DFT results

According to HSE06 ΔSCF on r2SCAN+rVV10 geometries, a Ti atom (in C9H21O3Ti; bonded to 3 O, and to 3 O of the surface) of the adsorbed product of the step O-H* + Ti(OiPr)4 → O-Ti(OiPr)3* + iPrOH on (010)-oriented β-Ga₂O₃ with a hydroxylated surface (terminal OH: 5.8 × 10¹⁴ cm⁻², bridging OH: 5.8 × 10¹⁴ cm⁻²) (adsorbed at a surface density of 0.73 × 10¹⁴ per cm²) (remark: not checked against measurements; the product may have lower forms; less sure for a transition metal in a compound) has a core-level Ti 2p3/2 binding-energy shift (relative to Ti bonded to 4 O in gaseous Ti(OiPr)4) of 0.78 eV. According to PBEsol ΔSCF on r2SCAN+rVV10 geometries, a surface Ti atom (bonded to 5 O, and to Cl of the adsorbate; 1.6 Å below the adsorbate-free surface's top heavy atom; one of 2 alike) beside intact adsorbed TiCl4 on hydroxylated (001) surface of anatase TiO₂ with 4.7 terminal OH groups per nm² (adsorbed at a surface density of 0.78 × 10¹⁴ per cm²) (remark: its lab check passed, but had no case like this; the real surface's full reconstruction is left out; a bond of the surface opens; less sure for a transition metal in a compound) has a core-level Ti 2p3/2 binding-energy shift (relative to the substrate's own line) of -0.14 eV. According to PBEsol ΔSCF on r2SCAN+rVV10 geometries, a surface Ti atom (bonded to 5 N, and to W of the adsorbate; level with the adsorbate-free surface's top heavy atom) beside the adsorbed product of the step W(CO)6 → W(CO)5* + CO* on clean (100) surface of TiN (adsorbed at a surface density of 0.86 × 10¹⁴ per cm²) (remark: its lab check passed, but had no case like this; the program warned about the relaxation's electronic state; the product may have lower forms) has a core-level Ti 2p3/2 binding-energy shift (relative to the substrate's own line) of 0.21 eV. At the r2SCAN ΔSCF on r2SCAN+rVV10 geometries level, a Ti atom (in C6H18N3Ti; bonded to 3 N, and to O of the surface) of the adsorbed product of the step O-H* + Ti(NMe2)4 → O-Ti(NMe2)3* + HNMe2 on 4H-SiC(0001), with one OH on each top Si atom (coverage 1.02 per nm²) (remark: not checked against measurements; an idealized termination; the product may have lower forms; less sure for a transition metal in a compound) shows a core-level Ti 2p3/2 binding-energy shift (relative to Ti bonded to 4 N in gaseous Ti(NMe2)4) of 0.68 eV, an initial-state part of the Ti 2p3/2 shift (relative to Ti bonded to 4 N in gaseous Ti(NMe2)4) of 1.59 eV and a final-state (screening) part of the Ti 2p3/2 shift (relative to Ti bonded to 4 N in gaseous Ti(NMe2)4) of -0.91 eV. At the r2SCAN ΔSCF on r2SCAN+rVV10 geometries level, a Ti atom (in C6H18N3Ti; bonded to 3 N, and to 3 Pd of the surface) of the adsorbed product of the step Ti(NMe2)4 → Ti(NMe2)3* + NMe2* on Pd(111) (clean surface) (adsorbed at a surface density of 0.95 × 10¹⁴ per cm²) (remark: not checked against measurements; the product may have lower forms; less sure for a transition metal in a compound) shows a core-level Ti 2p3/2 binding-energy shift (relative to Ti bonded to 4 N in gaseous Ti(NMe2)4, after adding the adsorbate-free surface's work function) of -0.23 eV, an initial-state part of the Ti 2p3/2 shift (relative to Ti bonded to 4 N in gaseous Ti(NMe2)4, after adding the adsorbate-free surface's work function) of 2.48 eV and a final-state (screening) part of the Ti 2p3/2 shift (relative to Ti bonded to 4 N in gaseous Ti(NMe2)4, after adding the adsorbate-free surface's work function) of -2.71 eV. According to r2SCAN ΔSCF on r2SCAN+rVV10 geometries, a Ti atom (in a molecule with no bond to the surface; bonded to 4 N) of intact adsorbed Ti(NMe2)4 on NH₂- and NH-covered beta-phase Si₃N₄(0001) (6.0 and 6.0 per nm², respectively) (adsorbed at a surface density of 0.67 × 10¹⁴ per cm²) (remark: not checked against measurements; less sure for a transition metal in a compound) has a core-level Ti 2p3/2 binding-energy shift (relative to Ti bonded to 4 N in gaseous Ti(NMe2)4) of -0.58 eV, an initial-state part of the Ti 2p3/2 shift (relative to Ti bonded to 4 N in gaseous Ti(NMe2)4) of 0.19 eV and a final-state (screening) part of the Ti 2p3/2 shift (relative to Ti bonded to 4 N in gaseous Ti(NMe2)4) of -0.77 eV. According to PBEsol ΔSCF on r2SCAN+rVV10 geometries, a Ti atom (bonded to 4 Cl, and to 2 O of the surface) of intact adsorbed TiCl4 on Al₂O₃ (amorphous, bare surface) (adsorbed at a surface density of 0.90 × 10¹⁴ per cm²) (remark: not checked against measurements; one small patch, and a learned potential made the glass; at best metastable, as a reacted form is lower; less sure, as electrons probably drifted into a level that the hole pulls down; less sure for a transition metal in a compound) has a core-level Ti 2p3/2 binding-energy shift (relative to Ti bonded to 4 Cl in gaseous TiCl4) of -0.90 eV.